InGaZnO4 (amorphous, quench rate = 3 K/ps), O atom (bonded to 1 In, 1 Ga and 1 Zn; 3.77 Å from the defect) at interstitial H (charge -1; as H on metal; nearest metals Zn at 1.6 Å, Ga at 2.0 Å, Zn at 2.2 Å, Zn at 2.8 Å and Ga at 2.9 Å) by r2SCAN (remark: such values missed their lab check; a learned potential made the glass; usually not the lowest form at this charge) → quadrupole coupling C_Q of ¹⁷O 4.42 MHz, field-gradient asymmetry η 0.43